Si0.5Ge0.5(100)-(2×1), with one H on each dimer atom, etch step (*Si)Si(OH)3 + H2O(g) → *SiH + Si(OH)4(g) (H2O breaking the last Si-Si back bond; once the site has reacted with 2 H2O), at the Si that starts bonded to O at 1.63, O at 1.64, O at 1.64 and Si at 2.35 Å, whose 2.35 Å bond breaks, 1.22 nm² cell / rev-vdW-DF2//r2SCAN+rVV10 (remark: r2SCAN+rVV10 missed its lab check on barriers; may include the relief of strain in an etched pit; one random arrangement of the alloy) / reverse barrier (from the adsorbed products): 2.17 eV
glassy In$_2$O$_3$, O atom (bonded to 4 In at 2.08 to 2.51 Å), quenched, defect-free, sample ID 6 / HSE06 on r2SCAN geometries (remark: such values missed their lab check; a learned potential made the glass) / quadrupole coupling C_Q of ¹⁷O: 3.09 MHz
monoclinic zirconia in P2$_1$/c, no. 14, nearest-neighbor F$_{O}$–Cl$_{O}$ pair, charge +1, spin 1/2, on the O site with 3 Zr at a mean 2.09 Å and the O site with 3 Zr at a mean 2.09 Å, about C1 symmetry, nucleus: F with 3 Zr at 2.17 to 2.30 Å, part of the defect, 2.3 Å from the atom with the most spin / hybrid DFT (HSE06) (remark: in a test radical the isotropic part was over 25% off the all-electron value) / isotropic ¹⁹F hyperfine coupling a: 6.86 MHz / axial ¹⁹F hyperfine coupling b (A∥ = a + 2b): 17.0 MHz
Al(CH$_3$)$_2$I(ads) → Al(CH$_3$)I(ads) + CH$_3$(ads) on η2-phase CuAl(001), Al/Cu-terminated, Miller indices referred to axes b < c < a / optB88-vdW//rev-vdW-DF2 (remark: the same calculation in rev-vdW-DF2 missed its lab check) / activation barrier from the adsorbed reactant: 0.17 eV / energy of the transition state relative to the gas-phase reactant: -1.62 eV
SiC (silicon carbide) in P6$_3$mc, no. 186, C recoil, 4H stacking, 192-atom box at 0 K, single recoil event with 97.2 eV transferred to an atom bound to 4 silicon atoms on one of the crystallographically distinct sites, knock-on direction tilted about 3° from [0001] and 68° from aiming at a bonded neighbour, with the Si atom 3.1 Å ahead lying 0.2 Å off the recoil line / r2SCAN molecular dynamics / distance of the struck atom from its site (at 269.82 fs): 2.89 Å / distance of the struck atom from its site (at 405.03 fs): 2.86 Å
the gas-phase protolysis WH(O)Cl3 + H2 → WH2(O)Cl2 + HCl / CCSD(T)//ωB97X-D3(BJ) (ωB97X-V for some structures) (remark: the same calculation in ωB97M-V missed its lab check on activation energies; its basis overbinds saddles with such heavy atoms, so the barrier is probably too low) / activation enthalpy at 298 K (from separated reactants, singlet path): 110.2 kJ/mol
WN (tungsten mononitride) in Pm$\bar{3}$m, no. 221, interstitial B (B$_{i}$) diffusion, rate-limiting transition state for 3D diffusion, B adjacent to 1 N / DFT (r2SCAN) (remark: rough, from a coarse k-mesh) / relaxation volume: 9.9 Å³
beta-Ga2O3 in C2/m, C on O's site next to a vacancy of O, on the O site with 3 Ga neighbours at a mean 1.91 Å and the O site with 4 Ga neighbours at a mean 2.01 Å, net spin 0 μB at charge 0 and 1 μB at charge -1 / DD-r2SCAN (remark: one charge is never the lowest (negative U); the host also self-traps holes; such values missed their lab check) / vertical emission energy if radiative (hole capture at charge -1): 2.76 eV